Calculated properties

Crystal	Space group	Case	Theory	Remark	Result
single H2O inserted as an intact molecule or an OH pair into a low-density (5.24 g/cm³) a-InGaZnO4 model	-	at a site beside a void where it rests at charge 0 as two hydroxyls, with O bonded to Zn at 2.10 Å, Zn at 2.25 Å, In at 2.26 Å, and O bonded to Ga at 1.93 Å, Zn at 1.95 Å	DFT (r2SCAN)	a learned potential made the glass; not checked against measurements, and a related check on crystals missed; one site in one model	energy as two hydroxyls less that as the whole molecule -0.08 eV
the gas-phase dissociation AlH(NEtMe2) → AlH + NEtMe2	-	-	ωB97M-V//ωB97X-D3(BJ)	not checked against measurements	bond dissociation energy at 0 K 0.69 eV
clean (0001) facet of Ru	-	thiophene adsorbed, 1.01 nm² surface unit cell	transition-state theory on optB88-vdW//r²SCAN+rVV10	not checked against measurements	Arrhenius activation energy of molecular desorption (250 °C) 2.39 eV; log10 of the rate constant of molecular desorption in s⁻¹ (150 °C) -10.2; log10 of the rate constant of molecular desorption in s⁻¹ (250 °C) -4.7; log10 of the rate constant of molecular desorption in s⁻¹ (350 °C) -1.0; log10 of the rate constant of molecular desorption in s⁻¹ (450 °C) 1.6
SiO2 in non-crystalline form	-	reaction Si-O + HCl → Si-Cl + H-O of one molecule with one Si-O bond, in the activated complex for reaction at Si in 4-fold O coordination, cleaving a typical 1.62 Å bond to O that links 2 Si at an angle of 140°	r²SCAN+rVV10	a learned potential made the glass; the attacked bond doesn't fully break	imaginary wavenumber with the rest of the glass held still 150 cm-1; distance from the attacked Si to the leaving O 1.92 Å; distance from the attacked Si to the molecule's Cl 2.30 Å; distance from the molecule's Cl to the transferred H 2.35 Å; distance from the leaving O to the transferred H 0.98 Å
AlN	P6_3mc	ordered Si-for-N substitution (1 per 8 N sites), wurtzite phase, neutral Al8N7Si cell with P3m1 symmetry, sheared on the (10-10) plane in the [-12-10] direction, all other stresses relaxed to zero	DFT (PBEsol)	not checked against measurements; earlier instabilities weren't tested	ideal shear strength (first peak of the true stress) 11.0 GPa; engineering shear strain at the peak stress 26.5 %; change in the ideal shear strength from the pure host's -34.5 %
(110) face of tungsten with one iodine atom incorporated substitutionally in its first atomic layer	-	I shifts off the site during geometry optimization	r²SCAN+rVV10 on rescaled rev-vdW-DF2 geometries	the same calculation in rev-vdW-DF2 missed its lab check on pure metals	substitution energy (I taken from gaseous HI minus ½ H2, W returned to solid W) -1.26 eV; segregation energy (from the like site 4.4 Å deep, negative if this site is favored) -6.46 eV
gaseous CrCl2	-	name: chromium dichloride	ωB97M-V//ωB97X-D3(BJ)	-	change in the cation's energy on relaxing from the neutral's geometry -0.31 eV; change in the anion's energy on relaxing from the neutral's geometry -0.40 eV
bare Mo(110)	-	reaction C4H11OSi* + H2 → SiMe3(OMe) + H* at a full inhibitor layer of methoxytrimethylsilane (bound by SiMe3(OMe) → SiC4H11O* + ½ H2; 2.6 per nm²), 1.54 nm² cell	optB88-vdW//r²SCAN+rVV10	r2SCAN+rVV10 missed its lab check on layers' densities and losses	reaction energy (from the separated reactants to the adsorbed products) -0.42 eV; reaction energy (from the separated reactants to the separated products) 0.53 eV; desorption energy of the gaseous product 0.94 eV
Si-I	-	Rh_Si	r²SCAN with HSE06 band edges	unreliable, as a larger cell changes the relaxation energy greatly	mean phonon energy (hole capture at charge 0) 35 meV
one As atom filling a monovacancy 1.8 Å beneath the Ir(100) surface	-	-	r²SCAN+rVV10 on rescaled rev-vdW-DF2 geometries	the same calculation in rev-vdW-DF2 missed its lab check on pure metals; the real surface reconstructs, unlike this one; metastable, as a structure with a displaced host atom lies lower	substitution energy (As taken from gaseous AsH3 minus 3/2 H2, Ir returned to solid Ir) 0.81 eV; segregation energy (from the like site 3.8 Å deep, negative if this site is favored) -0.19 eV
amorphous InGaZnO_x (In/Ga/Zn molar ratio 5/1/3)	-	O vacancy (charge +1; the missing O was bonded to 3 In and 1 Zn; nearest metals In at 1.9 Å, In at 2.1 Å, In at 2.7 Å, Zn at 2.7 Å and In at 3.6 Å)	HSE06 on r²SCAN geometries	not checked against measurements; a learned potential made the glass; it may ionize in a larger cell; this form is never the stable one in HSE06	standard deviation of the whole ESR pattern from In, Ga and H hyperfine splittings 265.6 mT; standard deviation of the whole ESR pattern from In, Ga and H hyperfine splittings (without the nucleus that adds most) 52.9 mT; participation ratio of the spin (as a share of a cell of about 170 atoms) 0.047
Rh(C2H4)2–acac bond cleavage in Rh(C2H4)2(acac)*, leaving Rh(C2H4)2* and acac*, on Rh(211)	-	acac: acetylacetonate	RPBE//rev-vdW-DF2	this method puts whole depositions too far uphill; a pose with a barely broken bond is lower	reaction energy (each species adsorbed separately) -1.57 eV
ordered Hf0.5Zr0.5O2	Cmmm	P_Hf, using elemental reference phases for the atomic chemical potentials	r²SCAN with HSE06 band edges	not checked against measurements	formation energy with Fermi level in mid gap 6.78 eV; most stable charge with Fermi level in mid gap 1 e
PtAl	P2_13	substrate-free layer, 1.03 nm thick, parallel to the (110) plane, atomic layers: 18, termination: Al on Al/Pt (both surfaces), as-cut outer layer spacing: 0.65 Å, temperature: 300 K, current direction: [001]	PBEsol + non-self-consistent spin-orbit coupling on rescaled r²SCAN geometries	not checked against measurements	ballistic conductance per width (Fermi level shifted by -0.2 eV) 4.96 G₀/nm; ballistic conductance per width (Fermi level shifted by -0.1 eV) 4.67 G₀/nm; ballistic conductance per width (Fermi level shifted by +0.1 eV) 4.68 G₀/nm; ballistic conductance per width (Fermi level shifted by +0.2 eV) 4.87 G₀/nm
m-HfO2(110) surface (P21/c phase)	-	with water at a chemical potential of -1.5 eV from a free molecule's energy at 0 K, lowest termination found	r²SCAN+rVV10	this method missed its lab check	surface energy 1.58 J/m²
Si DB backed by three O atoms near the Si0.75Ge0.25(110)/SiO2 interface, Si0.75Ge0.25 strained to Si	-	4.3 Å into the amorphous SiO2 from interface 2, total charge 0, reaction: Si• + HF → Si-F + H	HISS + transition-state theory with a kT/h prefactor	one path at one site in one model; not checked against measurements	log10 of the zero-point-corrected forward rate per second (at 125 °C) 4.0; log10 of the zero-point-corrected forward rate per second (at 400 °C) 7.9; log10 of the zero-point-corrected reverse rate per second (at 125 °C) -12.5; log10 of the zero-point-corrected reverse rate per second (at 400 °C) -1.9
O-deficient, Sc-doped monoclinic ZrO2 (P21/c), 18.8% of cation sites holding Sc and 4.69% of O sites empty for charge neutrality	-	zero external stress, random alloy modelled by one Zr26Sc6O61 SQS	hybrid DFT (HSE06)	not checked against measurements	mean optical permittivity 4.34
coherently strained Ir on Cu(111)	-	3-monolayer film	r²SCAN+rVV10	-	work function 5.66 eV; shortest distance from the first layer to substrate Cu 2.65 Å; Bader charge per atom of the first layer -0.13 e; magnitude of the top layer's Hirshfeld spin moment per atom 0.00 μB; top layer's d-band centre relative to the Fermi level -2.84 eV
unsupported (100) nanosheet of 4 cation layers taken from the Pbcn polymorph of SnO2 (isostructural with α-PbO2)	-	indices defined for lattice constants 4.7, 5.7, 5.2 Å, nothing adsorbed	one-shot HSE06 on r²SCAN+rVV10 orbitals and geometries	not checked against measurements; the k-mesh can miss a band edge	ionisation energy (mean of both faces) 9.13 eV
GaAs (110) surface, otherwise clean	-	reaction H* + H* → H2(g) (recombinative desorption) at two bonded surface atoms (Ga-H and As-H), surface cell area 1.35 nm²	RPBE//r²SCAN+rVV10	not checked against measurements	reaction energy (to the separated products) -0.18 eV; reaction energy (to the adsorbed products, before desorption) -0.10 eV; desorption energy of the gaseous product -0.08 eV
gaseous [VPh4]2	-	-	ωB97M-V//PBE0-D3(BJ)	a ground state's spin is unsure	energy of the broken-symmetry singlet relative to the triplet 0.1 kJ/mol
amorphous Ga-Zn oxide (Ga:Zn = 1:2)	-	20 non-hydroxyl O atoms (those within 4 Å of the defect) at an O vacancy holding two H (charge +2; as one H on metal and a hydroxyl; the missing O was bonded to 2 Ga and 1 Zn; nearest metals Ga at 1.8 Å, Ga at 1.9 Å, Zn at 2.3 Å, Zn at 2.7 Å and Zn at 3.6 Å)	DFT (r2SCAN)	not checked against measurements; a learned potential made the glass; without the cell's charged background, about 0.2 eV higher per unit of positive charge	mean initial-state O 1s binding-energy shift (relative to the same atoms without the defect) 0.28 eV
isolated Sr⁰–Ag⁰ atom pair	-	most stable electronic state found, E = 0 for the dissociated atoms	scalar-relativistic CCSD(T)	not checked against measurements	interaction energy (0.45 Å apart) 3604.4 eV; interaction energy (0.5 Å apart) 2608.7 eV; interaction energy (0.6 Å apart) 1483.7 eV; interaction energy (0.7 Å apart) 895.0 eV; interaction energy (0.8 Å apart) 542.7 eV; interaction energy (0.9 Å apart) 328.0 eV
free-standing (-111) slab of monoclinic (P21/c) HfO2 with 6 cation layers	-	bare, doped with 1 Ce for Hf per 44 Å² cell, dopants in the second cation layer	r²SCAN+rVV10	this method missed its lab check	segregation energy from the film's middle (negative if favorable) -0.029 eV per Ce
hydroxylated monoclinic ZrO2 (-111) surface with a bridging OH density of 4.5 nm⁻²	-	H2 adsorbed on a full inhibitor layer of butanal (bound by butanal + H* → C4H9O*; 3.0 per nm²), 1.33 nm² surface unit cell	optB88-vdW//r²SCAN+rVV10	r2SCAN+rVV10 missed its lab check on layers' densities and losses; the reference surface relaxed to a lower form	molecular adsorption energy (negative if bound) -0.14 eV
amorphous In-Ga-Zn oxide (In:Ga:Zn = 1:1:2)	-	O atom (bonded to 2 Ga and 1 Zn; 2.28 Å from the defect) at interstitial H (charge -1; as a hydroxyl; nearest metals Zn at 2.5 Å, In at 2.6 Å, Zn at 2.6 Å, Zn at 2.9 Å and Zn at 3.0 Å)	DFT (r2SCAN)	such values missed their lab check; a learned potential made the glass; it may ionize in a larger cell; metals trap two of the electrons, and in HSE06 such forms are almost never as stable as charge +1; includes a lasting rearrangement of the glass	quadrupole coupling C_Q of ¹⁷O 4.70 MHz; field-gradient asymmetry η 0.45
gas-phase reaction AlBr3(py) → AlBr3 + pyridine	-	py: pyridine	a collision-limit estimate on CCSD(T)//PBE0-D3(BJ)	not checked against measurements	log10 of an upper bound on the high-pressure rate constant in s⁻¹ (200 °C) -0.2; log10 of an upper bound on the high-pressure rate constant in s⁻¹ (300 °C) 3.0; log10 of an upper bound on the high-pressure rate constant in s⁻¹ (400 °C) 5.3
Ga-substituted Al3Ta(110) (Al-terminated, one Al → Ga, site depth 4.0 Å)	-	-	BEEF-vdW on rescaled rev-vdW-DF2 geometries	the same calculation in rev-vdW-DF2 missed its lab check on pure metals	substitution energy (Ga taken from gaseous GaH3 minus 3/2 H2, Al returned to solid Al) -1.23 eV
B2 ScCu	Pm-3m	(111) top surface, current along [10-1], single crystal with fully diffuse surfaces	r²SCAN + a Boltzmann size-effect model	not checked against measurements; its bulk resistivity comes from a calculation that missed its lab check	square-wire resistivity at 295 K (5 nm wide) 41.4 μΩ cm; square-wire resistivity at 295 K (10 nm wide) 31.6 μΩ cm; square-wire resistivity at 295 K (20 nm wide) 26.9 μΩ cm
gas-phase dissociation Rh(hfac)(C2H4) → Rh(C2H4) + hfac	-	hfac: hexafluoroacetylacetonato	ωB97M-V//ωB97X-D3(BJ)	not checked against measurements	bond dissociation energy at 0 K 3.70 eV
wurtzite ZnO	P6_3mc	Be_Zn, neutral point defects, number density 1·10²⁰ cm⁻³	PBEsol (partly with r²SCAN force constants) + T-matrix and Boltzmann transport	the same calculation in r2SCAN missed its lab check	mean phonon-defect scattering rate (1.5 THz) 2.1 ns⁻¹; mean phonon-defect scattering rate (2 THz) 5.2 ns⁻¹; mean phonon-defect scattering rate (3 THz) 30 ns⁻¹; mean phonon-defect scattering rate (4 THz) 44 ns⁻¹
monoclinic (P21/c) ZrO2 with Zn on 9.38% of the cation sites and compensating vacancies on 4.69% of the O sites	-	stress-free, one quasi-random Zr29Zn3O61 cell	DFT (PBEsol)	-	mean static permittivity (at fixed strain) 20.3; lowest principal static permittivity (at fixed strain) 17.7; middle principal static permittivity (at fixed strain) 21.4; highest principal static permittivity (at fixed strain) 21.7